Computed values

compound	symmetry	system	theory	remark	result
a-InGaZnO4 (cooling rate 3 K/ps)	-	Zn atom (bonded to 5 O; 3.53 Å from the defect) at an O vacancy (charge +2; the missing O was bonded to 2 In and 1 Ga; nearest metals In at 2.0 Å, Ga at 2.1 Å, Ga at 2.5 Å, In at 2.7 Å and Ga at 3.3 Å)	r²SCAN	not checked against measurements; a learned potential made the glass; without the cell's charged background, about 0.2 eV higher per unit of positive charge; with the core hole its sign may differ	Zn 1s BE shift (initial state only) vs. mean Zn BE of the defect-free film -0.11 eV; initial-state zinc 1s core-electron binding energy minus that of the same atom without the defect -0.02 eV
PtAl2 intermetallic	Fm-3m, #225	indium diffusion by exchange with a vacancy, Al sublattice, paired with V_Al, rich limits at the elemental references or the onset of spontaneous vacancy formation, other compounds not considered	PBEsol on r2SCAN geometries	the same calculation in r2SCAN missed its lab check; diffusion in real samples may be far faster	Q with thermal equilibrium vacancies (Pt-rich limit) 1.96 eV; Q with thermal equilibrium vacancies (Al-rich limit) 3.25 eV